DFT results

HfTi3N (Pmn21); r²SCAN; formation energy: -0.84 eV per atom
Cu2TaAl (Fm-3m); r²SCAN; formation energy: -0.03 eV per atom
rhombohedral Zr$_2$AgB$_3$ (R3m, No. 160); r²SCAN; formation energy: -0.77 eV per atom
MgZnTc2O6 (R3); r²SCAN; formation energy: -1.90 eV per atom
trigonal NiCoMoS$_4$ (P3m1, No. 156); r2SCAN+rVV10; formation energy: -0.64 eV per atom
Lu2NiO4 (Cmc21); r2SCAN+U; formation energy: -3.06 eV per atom
monoclinic ScTi$_3$Fe$_4$Sn$_4$ (Pm, No. 6); r²SCAN; formation energy: -0.20 eV per atom
monoclinic LaNiB (P2$_1$/c, No. 14); r²SCAN; formation energy: -0.42 eV per atom
orthorhombic HfInGa$_2$ (Cmcm, No. 63); r²SCAN; formation energy: -0.36 eV per atom
rhombohedral MgSi$_2$C$_2$O (R3m, No. 160); r²SCAN; formation energy: -1.12 eV per atom
orthorhombic Ag$_2$HfTiO$_5$ (Cmcm, No. 63); r²SCAN; formation energy: -2.30 eV per atom
HfAl4GeSb (Pmm2); r²SCAN; formation energy: -0.14 eV per atom
tetragonal Zr$_2$Ge$_3$ (I-4m2, No. 119); r²SCAN; formation energy: -0.71 eV per atom
orthorhombic Hf$_3$P$_2$S$_3$ (Cmcm, No. 63); r2SCAN+rVV10; formation energy: -1.39 eV per atom
cubic Cs$_4$SnTe$_4$ (P-43m, No. 215); r2SCAN+rVV10; formation energy: -1.01 eV per atom
tetragonal CuNiCoSnS$_4$ (I-4, No. 82); r2SCAN+rVV10; formation energy: -0.43 eV per atom
orthorhombic Zr$_2$TiN$_4$ (Pbam, No. 55); r²SCAN; formation energy: -1.72 eV per atom
V2Si3C3H2S4 (P3m1); r²SCAN; formation energy: -0.55 eV per atom
NiCu6Sn (Pmmn); r²SCAN; formation energy: -0.04 eV per atom
monoclinic TiCF$_7$ (P2, No. 3); r2SCAN+U+rVV10; formation energy: -2.80 eV per atom
triclinic Mo$_9$Si (P-1, No. 2); r²SCAN; formation energy: -0.05 eV per atom
ScF3 (P6/mmm); r²SCAN; formation energy: -4.25 eV per atom; vs measured: ScF3 (Pm-3m): formation enthalpy = -1629.2 kJ/mol (298 K)
trigonal MgCoPdO$_3$ (P3m1, No. 156); r2SCAN+U; formation energy: -1.65 eV per atom
LaHfTaO6 (P21/m); r2SCAN+rVV10; formation energy: -3.63 eV per atom